Computed values

Formula	Theory	Remark	Reaction energy (each species adsorbed separately) [eV]
reaction AlCpCl2* → AlCl2* + (Cp)* on Al-terminated Al3Ta(110)	r2SCAN+rVV10//rev-vdW-DF2	this method puts whole depositions too far uphill	0.57